Calculated properties

According to r2SCAN+rVV10, a surface Zr atom (bonded to 6 O, and to F of the adsorbate; 0.8 Å below the adsorbate-free surface's top heavy atom; one of 2 alike) beside reacted CF2 (split into CF (on O and Zr) and F (on Zr)) on bare (-111) surface of monoclinic ZrO2 (adsorption density 0.75 nm⁻²) (remark: other products may be lower) has a min. Zr-O bond distance of 2.00 angstrom, a largest bond length d(Zr–O) of 2.23 angstrom and a substrate–adsorbate bond distance d(Zr–F) of 2.72 angstrom.